DFT results

surface reaction CH3C(CH)CHC(C)CH2_ads → CH3C(C)CHC(C)CH2_ads + H_ads on single-crystal Ru(10-15) by rev-vdW-DF2 => C-H distance in the transition state (breaking bond) 1.66 Å, magnitude of the transition state's imaginary frequency (rigid slab) 797 cm-1, net Bader charge on the adsorbate in the transition state -1.13 e, zero-point correction to the forward barrier -0.14 eV
reaction Rh(acac)(CO)2* → Rh(CH3C(O)CHC(CH2)O)(CO)2* + H* on Rh(111) precovered with 1.3 acac per nm², 1.57 nm² cell, acac: acetylacetonate by rev-vdW-DF2 => C-H distance in the transition state (breaking bond) 1.48 Å, magnitude of the transition state's imaginary frequency (rigid slab) 943 cm-1, net Bader charge on the adsorbate in the transition state -0.54 e, zero-point correction to the forward barrier -0.14 eV